DFT results

| Formula | Space group | System | Method | Remark | Result |
|---|---|---|---|---|---|
| Cu3MnMg2Sb3 | Imm2 | double counting: following, bands: r2scan, kelvin: 600 | r2SCAN+DMFT at 600 K with no U on the anions, paramagnetic, with an assumed rate for phonons | with mostly assumed scattering | paramagnet's resistivity at 600 K by DMFT 331 μΩ cm; paramagnet's Seebeck coefficient at 600 K by DMFT 10 μV/K |
| NiCo3Hf2 | R-3m | j: 1.4, double counting: fixed, bands: r2scan, kelvin: 600 | r2SCAN+DMFT at 600 K with J = 1.4 eV and a fixed double counting, paramagnetic, with an assumed rate for phonons | with mostly assumed scattering | paramagnet's resistivity at 600 K by DMFT 58 μΩ cm; paramagnet's Seebeck coefficient at 600 K by DMFT -21 μV/K |
| Ni4MnDy | F-43m | u: 7.6, j: 1.3, double counting: fixed, bands: r2scan, kelvin: 600 | r2SCAN+DMFT at 600 K with U = 7.6 eV, J = 1.3 eV and a fixed double counting, paramagnetic, with an assumed rate for phonons | with mostly assumed scattering | paramagnet's resistivity at 600 K by DMFT 63 μΩ cm; paramagnet's Seebeck coefficient at 600 K by DMFT 10 μV/K |
| spinel V3O4 | - | double counting: fixed, bands: r2scan, kelvin: 600 | r2SCAN+DMFT at 600 K with a fixed double counting, paramagnetic, with an assumed rate for phonons | - | paramagnet's resistivity at 600 K by DMFT 687 μΩ cm; paramagnet's Seebeck coefficient at 600 K by DMFT 57 μV/K |
| IrRu3Bi4O14 | R-3m | u: 6.2, j: 0.8, double counting: following, bands: r2scan, kelvin: 600 | r2SCAN+DMFT at 600 K with U = 6.2 eV and J = 0.8 eV, paramagnetic, with an assumed rate for phonons | - | paramagnet's resistivity at 600 K by DMFT 432 μΩ cm |
| manganese antimony nitride | P-4m2 | j: 1.2, double counting: fixed, bands: r2scan, kelvin: 600 | r2SCAN+DMFT at 600 K with J = 1.2 eV and a fixed double counting, paramagnetic, with an assumed rate for phonons | - | paramagnet's resistivity at 600 K by DMFT 3341 μΩ cm |
| 6H-BaRuO3 | P63/mmc | double counting: fixed, bands: r2scan, kelvin: 600 | r2SCAN+DMFT at 600 K with a fixed double counting, paramagnetic, with an assumed rate for phonons | - | paramagnet's resistivity at 600 K by DMFT 224 μΩ cm |
| Al2PdMn2B2 | Cmmm | j: 0.95, double counting: fixed, bands: r2scan, kelvin: 600 | r2SCAN+DMFT at 600 K with J = 0.95 eV and a fixed double counting, paramagnetic, with an assumed rate for phonons | - | paramagnet's resistivity at 600 K by DMFT 136 μΩ cm |
| NiCo2Fe3Si2 | R3m | double counting: fixed, bands: pbesol, kelvin: 600 | PBEsol+DMFT at 600 K with a fixed double counting, paramagnetic, with an assumed rate for phonons | - | paramagnet's resistivity at 600 K by DMFT 175 μΩ cm; paramagnet's Seebeck coefficient at 600 K by DMFT -32 μV/K |
| antiperovskite HgMn3N | - | j: 1.2, double counting: fixed, bands: r2scan, kelvin: 600 | r2SCAN+DMFT at 600 K with J = 1.2 eV and a fixed double counting, paramagnetic, with an assumed rate for phonons | - | paramagnet's resistivity at 600 K by DMFT 217 μΩ cm; paramagnet's Seebeck coefficient at 600 K by DMFT 2 μV/K |
| NaRuO2 | Fd-3m | double counting: following, bands: r2scan, kelvin: 600 | r2SCAN+DMFT at 600 K, paramagnetic, with an assumed rate for phonons | - | paramagnet's resistivity at 600 K by DMFT 1142 μΩ cm |
| Co7Ni | P-6m2 | double counting: fixed, bands: pbesol, kelvin: 600 | PBEsol+DMFT at 600 K with a fixed double counting, paramagnetic, with an assumed rate for phonons | - | paramagnet's resistivity at 600 K by DMFT 37 μΩ cm; paramagnet's Seebeck coefficient at 600 K by DMFT 4 μV/K |